Calculated properties

DD-RSH-CAM predicts that a B(N) center in α-Si₃N₄ (space group P31c, trigonal) (2a site, CN = 3 (Si), d_avg = 1.73 Å) has a lowest stable charge of -2 e.
ωB97X-D3(BJ) gives gaseous HfMe3⁺ (singlet, cation of: trimethylhafnium) a Hf-C distance (center to ligand) of 2.137 Å and a C-Hf-C angle of 102 degrees.
rev-vdW-DF2 gives the reaction SiF2CH3* → SiFCH3* + F* on Si-terminated IrSi(011) (axes b < a < c) (remark: not checked against measurements) a reaction energy (each species adsorbed separately) of -0.55 eV.
scalar-relativistic ωB97M-V gives a free pair of neutral chlorine and argon atoms (lowest electronic state found, head-on collision, vs. center-of-mass energy) (remark: not checked against measurements) a distance of closest approach (at 1000 eV) of 0.4475 Å and a distance of closest approach (at 3000 eV) of 0.2865 Å.
DFT (r2SCAN) gives Al-terminated θ-CuAl2(100) with 7.8 O atoms per nm², deposited at random and annealed (configurational average over 2 samples, terminating layer 1.09 Å above the subsurface (Al) layer as cut, surface cell of 115 Å²) (remark: not checked against measurements; the bare face reconstructs in this cell) a fraction of reflected electrons that keep their in-plane wavevector of 0.42 and a fraction of electrons reflected into another band of 0.48.
DFT (r2SCAN) predicts that an In atom (neighbours O at 2.09, 2.09, 2.12, 2.13 and 2.29 Å; nearest metal Zn at 3.00 Å) in amorphous InGaZnO₄ with a low mass density of 5.53 g cm⁻³ (pristine structure from quench run 1) (remark: not checked against measurements; a learned potential made the glass) has an initial-state In 1s binding-energy shift (relative to its element's mean in the defect-free film) of 0.18 eV.
PBEsol + Boltzmann transport with electron-phonon scattering gives WC-type ZrTe (remark: the same calculation in r2SCAN missed its lab check; its Fermi surface is small, so slight doping could change this greatly; may not be converged) a phonon-limited resistivity at 295 K (along a) of 45.7 μΩ cm, a phonon-limited resistivity at 295 K (along c) of 29.2 μΩ cm, a phonon-limited resistivity at 295 K (from the conductivity's mean over directions) of 38.4 μΩ cm and an electron mean free path at 295 K, as ρλ over the phonon-limited resistivity of 54.4 nm.
ωB97M-V//ωB97X-D3(BJ) predicts that gaseous CrI3 (name: chromium triiodide) (remark: spin-contaminated) has a I 5p share of the orbital emptied by vertical ionization of 100 % and a root-mean-square radius of the orbital emptied by vertical ionization of 2.8 Å.
PBE0-D3(BJ)//ωB97X-D3(BJ) predicts that the gas-phase reaction Al(CH3CH(CH3)O)(CH3)2 + SiH(NH2)3 → AlH(CH3)2 + Si(NH2)3(OCH(CH3)2) (second reactant: a molecular model of a hydride on nitride; surface modeled: silicon nitride) (remark: not checked against measurements; the saddle lies below the separated products) has an activation enthalpy at 298 K (from separated reactants, singlet path) of -16.3 kJ/mol.
r²SCAN+rVV10 gives the reaction BH3(g) + H* → BH2* + H2(g) (exchange with a surface group; the two bonds swap partners) at a surface Si atom on H-passivated Si(001)-(2×1) with one P atom immediately below the reaction site (cell cross-section 2.36 nm² parallel to the surface) (remark: not checked against measurements; a higher saddle may lie on the way; the saddle covers only a later part of the step) an activation barrier (from the adsorbed state) of 0.74 eV and a transition-state energy (relative to the separated reactants) of -0.14 eV.
DFT (r2SCAN) predicts that the asymmetric 61° boundary between (1 1̄ 0 1)- and (8 3̄ 5̄ 7̄)-terminated grains of hcp Ru (remark: not checked against measurements) has a grain boundary energy of 2.14 J/m².
optB88-vdW//rev-vdW-DF2 gives CH₂C* → CH₂* + C* on the Mo/N-terminated β-Mo₂N(001) surface (remark: the same calculation in rev-vdW-DF2 missed its lab check) an activation barrier from the adsorbed reactant of 1.21 eV.
DFT (PBEsol) predicts that vacancy-assisted diffusion of substitutional Cu on Ca sites in cubic CaF₂ (path: the lowest for long-range travel, charge -2) (remark: not checked against measurements) has a migration barrier of 1.70 eV.
unimolecular rate theory on ωB97M(2)//PBE0-D3(BJ) gives gaseous NbF5 (10 Pa in 100 Pa N₂) (remark: the same calculation in ωB97M-V missed its lab check on main-group rates; faster routes may be missing) a log10 of an upper bound on the total one-step unimolecular decomposition rate in s⁻¹ (100 °C) of -55.1, a log10 of an upper bound on the total one-step unimolecular decomposition rate in s⁻¹ (200 °C) of -39.0, a log10 of an upper bound on the total one-step unimolecular decomposition rate in s⁻¹ (300 °C) of -29.1 and a log10 of an upper bound on the total one-step unimolecular decomposition rate in s⁻¹ (400 °C) of -22.1.
HSE06 on r²SCAN geometries gives an O atom (bonded to 1 In, 1 Ga and 2 Zn at 1.89 to 2.20 Å) in a-InGaZnO (In:Ga:Zn = 4:2:3) (pristine structure from quench run 1) (remark: such values missed their lab check; a learned potential made the glass) a quadrupole coupling C_Q of ¹⁷O of 3.18 MHz.
HSE06 on r²SCAN geometries gives ruthenium interstitial in amorphous HfO₂ (q = +2, mean over supercells) (remark: not checked against measurements; a learned potential made the glass; a lower path may be missing; a saddle is unconfirmed; an electronic state is unsure) a barrier to migrate 10 Å from its lowest site of 3.54 eV.